Computed values

Be on Si's site in beta-Si3N4 [P63/m] was studied in HSE06 (remark: a further charge may be stable), where its maximum stable charge state equals 0.00 e and its minimum stable charge state equals -2 e.